When the (01-15) surface of TiTaN3 (R3c) is calculated with r2SCAN, the surface energy is 1.7 J/m².

We ran r2SCAN on a (211)-oriented cubic PtGaGe surface (F$\bar{4}$3m) and found that its surface energy is 1.2 J/m².

We ran r2SCAN+rVV10 on a (11$\bar{1}$)-oriented monoclinic PbCdBr$_4$ surface (P2/c) and found that its surface energy is 0.2 J/m².

We ran r2SCAN+rVV10 on a (41$\bar{1}$)-oriented monoclinic Ca$_3$Mg$_5$F$_{16}$ surface (P2/c) and found that its surface energy is 0.8 J/m².

We ran r2SCAN on a (221)-oriented orthorhombic ScNi$_3$ surface (Cmcm) and found that its surface energy is 2.2 J/m².

We ran r2SCAN on the (11-23) surface of Nb2Co3Al (P63/mmc) and found that its surface energy is 2.6 J/m².

We ran r2SCAN+rVV10 on a (331)-oriented cubic Ti$_2$VW surface (Fm$\bar{3}$m) and found that its surface energy is 2.7 J/m².

We ran r2SCAN on a (100)-oriented orthorhombic ScPd$_7$ surface (Cmmm) and found that its surface energy is 1.6 J/m².

We ran r2SCAN on the (102) surface of K2HgTe (P4/mmm) (remark: perhaps lowered by a distortion) and found that its surface energy is 0.2 J/m².

We ran r2SCAN+rVV10 on a (100)-oriented monoclinic TlSr$_2$Cl$_5$ surface (P2$_1$/c) and found that its surface energy is 0.4 J/m².

When the (102) surface of Fe3AlN4 (P-4m2) is calculated with r2SCAN (remark: may be polar), the surface energy is 1.8 J/m².

When a (0001)-oriented rhombohedral YZrCu$_2$As$_3$ surface (R3m) is calculated with r2SCAN, the surface energy is 0.6 J/m².

We ran r2SCAN on the (10-14) surface of LaNiO3 (R-3c) and found that its surface energy is 1.3 J/m².

We ran r2SCAN on a (103)-oriented tetragonal SrNdAlGeO$_6$ surface (P4$_2$/m) and found that its surface energy is 1.4 J/m².

We ran r2SCAN+rVV10 on a (110)-oriented tetragonal Zn$_3$BeS$_4$ surface (I$\bar{4}$2m) and found that its surface energy is 0.7 J/m².

We ran r2SCAN on the (211) surface of NbNi4As2 (P42/mnm) (no spin) and found that its surface energy is 1.5 J/m².

We ran r2SCAN on a (10$\bar{1}$)-oriented triclinic Zn$_{12}$As$_7$Te$_2$ surface (P1) and found that its surface energy is 0.5 J/m².

We ran r2SCAN on a (012)-oriented triclinic PbLa$_7$GaAl$_7$O$_{24}$ surface (P1) and found that its surface energy is 1.6 J/m².

We ran r2SCAN on a (10$\bar{1}$0)-oriented D024 TiPd$_3$ surface (P6$_3$/mmc) and found that its surface energy is 1.9 J/m².

When a (11$\bar{3}$)-oriented monoclinic Zr$_4$W$_3$Mo$_3$Re$_2$ surface (C2/m) is calculated with r2SCAN, the surface energy is 3.0 J/m².

When a (010)-oriented monoclinic KLiAgSbSe$_2$S$_2$ surface (C2) is calculated with r2SCAN+rVV10, the surface energy is 0.4 J/m².

When the (100) surface of HTeO3 (Pna21) is calculated with r2SCAN+D4, the surface energy is 0.3 J/m².

When the (211) surface of Mg2CuZn3 (P4332) is calculated with r2SCAN, the surface energy is 1.2 J/m².

We ran r2SCAN on a (001)-oriented tetragonal La$_5$Si$_3$ surface (I4/mcm) (same orientation, cut at a different position) and found that its surface energy is 0.8 J/m².

When a (011)-oriented triclinic Ni(NO$_3$)$_2$ surface (P$\bar{1}$) is calculated with r2SCAN+U+rVV10, the surface energy is 0.4 J/m².

We ran r2SCAN+rVV10 on a (001)-oriented tetragonal KBeSb surface (P4/nmm) and found that its surface energy is 0.2 J/m².

When a (001)-oriented tetragonal Sc$_{13}$Zr$_3$N$_{16}$ surface (I4/mmm) is calculated with r2SCAN, the surface energy is 1.5 J/m².

We ran PBEsol on a (10$\bar{1}$1)-oriented hexagonal Zr$_4$SnB$_2$N$_2$ surface (P6$_3$mc) and found that its surface energy is 2.2 J/m².

When a (105)-oriented tetragonal Re$_2$Al surface (I4/mmm) is calculated with r2SCAN, the surface energy is 3.1 J/m².

We ran r2SCAN on the (010) surface of YThSi2 (P21/m) and found that its surface energy is 1.1 J/m².

When a (0001)-oriented hexagonal YHfRe$_4$ surface (P6$_3$mc) is calculated with r2SCAN, the surface energy is 2.7 J/m².

When a (331)-oriented cubic Sm$_4$IrTl surface (F$\bar{4}$3m) is calculated with r2SCAN, the surface energy is 1.1 J/m².